Simulation summary

- otherwise H-covered Si(110), reaction Ge2H6(g) → GeH3* + GeH3* (dissociative adsorption) at two top atoms that face each other across a trough (bare Si and bare Si), 1.25 nm² cell: r²SCAN+rVV10 (remark: not checked against measurements) pre-reaction adsorption energy, negative when bound -0.31 eV, product energy referenced to the separated reactants -2.35 eV
- amorphous SiO2 with 1.4 free OH per nm², ligand transfer O* + Hacnac → O-H* + acnac* (acnac = 4-iminopent-2-en-2-olate), which hands acnac to a top Si atom (originally bonded to 4 O), 1.45 nm² cell: ωB97M-V//r²SCAN+rVV10 (remark: not checked against measurements; another Si also takes a fifth neighbour, which the equation doesn't show; one patch of a glass that a learned potential made; the site is in a strained three-membered ring; the surface is metastable, as it has a lower form) binding energy of the reactant on the surface before reaction (negative if bound) -2.33 eV, energy of reaction, separated reactants to product -1.20 eV
- H-terminated Ge(111) with one H per top-layer Ge atom, etch step (*Ge)3Ge(NH2) + HCl(g) → (*Ge)2GeCl(NH2) + *GeH (HCl breaking the Ge-Ge back bond), lateral cell area of 1.25 nm²: r²SCAN+rVV10 (remark: not checked against measurements; a proton is already shared or passed in the adsorbed state) binding energy of the reactant on the surface before reaction (negative if bound) -0.70 eV